Calculated properties

With RPBE + Boltzmann transport, we obtain for orthorhombic Cu2Lu (Imma) (remark: the same calculation in r2SCAN missed its lab check) a phonon-limited resistivity at 673 K (along a) of 27.6 μΩ cm, a phonon-limited resistivity at 673 K (along b) of 46.5 μΩ cm, a phonon-limited resistivity at 673 K (along c) of 54.6 μΩ cm and a phonon-limited resistivity at 673 K (averaged over directions) of 39.5 μΩ cm.